{"formula": "Al-terminated Al3Ta(110) with C at the transition state for inward diffusion", "case": "1.4 × 10¹⁴ C atoms/cm², between the preferred adsorption site and the preferred site up to 2.15 Å below the surface", "xc": "rev-vdW-DF2", "height of C above the clean surface's top atoms [Å]": -1.78, "distance from C to the nearest Al [Å]": 1.90, "Bader charge of C [e]": -2.72}
{"formula": "the transition state for diffusion of C into the Si/Ti-terminated TiSi(210) surface", "case": "axes b < c < a, 1.0 C atoms/nm², between its most stable site up to 2.15 Å deep and that 2.15 to 4.3 Å deep", "xc": "rev-vdW-DF2", "height of C above the clean surface's top atoms [Å]": -3.05, "distance from C to the nearest Ti [Å]": 1.92, "distance from C to the nearest Si [Å]": 1.95, "Bader charge of C [e]": -1.87}
{"formula": "atomic C on the N-terminated ε-TaN(10-11) surface", "case": "lowest-energy site at a coverage of 1.2 C/nm²", "xc": "rev-vdW-DF2", "height of C above the clean surface's top atoms [Å]": 0.36, "distance from C to the nearest Ta [Å]": 2.07, "distance from C to the nearest N [Å]": 2.39, "Bader charge of C [e]": -1.31}
{"formula": "subsurface C interstitial at the Rh(211) stepped surface", "case": "1.4 × 10¹⁴ C atoms/cm², most stable position in the 2.15–4.3 Å depth range", "xc": "rev-vdW-DF2", "height of C above the clean surface's top atoms [Å]": -3.72, "distance from C to the nearest Rh [Å]": 2.00, "Bader charge of C [e]": -0.51}